Cs₆OPo₂ (space group P3̄m1, No. 164)
functional: PBEsol
enthalpy of formation: -1.0 eV/atom

WNbCSn (space group P3̄m1, No. 164)
functional: PBEsol+SOC
theoretical energy band gap: 0.0 eV

brookite (titanium(IV) oxide), +6.75% shear, axes [100] and [001]
functional: CHGNet 0.3.0 (machine-learned potential)
strain energy per atom: 10.39 meV/atom
shear stress: 4.530 GPa

ThCaBr₆ (space group C2/m, No. 12)
functional: HSE06+D3(BJ)
lowest Γ-point phonon frequency excluding acoustic modes (imaginary reported as negative): 28.48 cm^-1

Pb4ZnS4Se (space group R3m)
functional: r²SCAN
direction-averaged hole mass mh (harmonic mean): 0.781 m_e

ordered Cd₀.₅Zn₀.₅CuO₂ (space group P4̄2m, No. 111)
functional: HSE06
bulk modulus K: 117 GPa

ordered Y₂Hf₀.₅Zr₀.₅N₃ (space group C2/m, No. 12), biaxially strained by -2.4% in the (001) plane
functional: LDA
D(E) averaged from about 0.4 eV below to about 0.4 eV above EF: 0.189 states/eV per atom

AlTiSi (space group P6̄2m, No. 189), in the ScAlSi lattice
functional: HSE06
theoretical energy band gap: 0.0 eV

BeAg2SiTe4 (space group I-4)
functional: TASK
theoretical energy band gap: 1.8 eV

2H-copper(I) gallium oxide (space group P6₃/mmc, No. 194)
functional: HSE06
theoretical energy band gap: 2.4 eV
observed: CuGaO2 (delafossite): optical gap = 3.6 eV (direct absorption edge)

CuInSiTe3Se (space group P1)
functional: PBEsol
theoretical smallest valence-to-conduction band gap at the same k-point: 0.769 eV

ordered InAs₀.₇₅Sb₀.₂₅ (space group P3m1, No. 156)
functional: SG4
V/N: 30 Å^3/atom

Bi₂SnTe₄ (space group R3̄m, No. 166)
functional: SCAN+rVV10
enthalpy of formation: -0.2 eV/atom
observed: formation enthalpy = -170.5 kJ/mol, or -0.2524 eV/atom (298 K, EMF)

V8Pd (space group I4/mmm), at 3 GPa
functional: SevenNet-l3i5 (machine-learned potential)
remark: without LO-TO splitting
top zone-centre optical mode: 304 cm^-1

Cu₂AgAu₃ (space group P4/mmm, No. 123)
functional: r²SCAN
basal-plane ρe-ph at 300 K: 2.831 uOhm cm
phonon-limited resistivity along the c axis at 300 K: 3.768 uOhm cm
e-ph coupling constant: 0.201
mean free path le of conduction electrons at 300 K: 29.65 nm

ordered InTe₀.₂₅Se₀.₅S₀.₂₅ (space group Cm, No. 8)
functional: r²SCAN+rVV10
V/N: 30 Å^3/atom

Zn₂AlBa (space group Fm3̄m, No. 225)
functional: PBEsol
remark: without LO-TO splitting
top zone-centre optical mode: 162 cm^-1

potassium hexafluoroiodate(V) (KIF₆) (space group R3̄, No. 148)
functional: PBEsol
remark: without LO-TO splitting
top zone-centre optical mode: 559 cm^-1

CaAlGa3O7 (space group P1)
functional: r²SCAN
remark: doubtful: the cell isn't fully relaxed
lowest Γ-point phonon frequency excluding acoustic modes (imaginary reported as negative): 87.82 cm^-1

NbZr₄ScSi₄ (space group P4/m, No. 83)
functional: PBEsol
D(E) averaged from about 0.2 eV below to about 0.2 eV above EF: 0.774 states/eV per atom
VRH shear modulus G: 94.13 GPa
isotropic Young's modulus in the Voigt–Reuss–Hill (VRH) scheme: 231.7 GPa
elastic stiffness coefficient c11: 274.3 GPa
elastic stiffness coefficient c12: 80.24 GPa
elastic stiffness coefficient c13: 93.66 GPa

NbZrAs (space group I4/mmm, No. 139), biaxially strained by -0.8% in the (001) plane
functional: HSE06
lowest Γ-point phonon frequency excluding acoustic modes (imaginary reported as negative): 118.9 cm^-1

ordered In₀.₆Al₀.₄P₀.₆As₀.₄ (space group Imm2, No. 44)
functional: WC
theoretical energy band gap: 0.8 eV

Sn₄PtIr (space group P4/mmm, No. 123), biaxially strained by -0.8% in the (001) plane
functional: PBEsol
remark: without LO-TO splitting
top zone-centre optical mode: 185 cm^-1

ordered Mg₀.₂₅Cd₀.₂₅Hg₀.₅S (space group Pm, No. 6)
functional: PET-MAD-S 1.6 (machine-learned potential)
V/N: 25 Å^3/atom